Calculated properties

According to PBEsol+DMFT, chromium iron scandium nitride (CrFe2ScN) (P4/mmm) (same cell size and shape as MoFe2ScN) has a theoretical band gap of 0.00 eV.

At the HSE06 level, Al5InAs6 (P-31m) (-3% uniaxial strain along [1-100]) shows a theoretical band gap of 0.00 eV.

At the PBEsol level, the Fe-Sn compound Fe3Sn (Immm) shows a theoretical band gap of 0.00 eV.

At the HSE06 level, Mg4ZnCdS6 (C2/m) shows a theoretical band gap of 2.63 eV.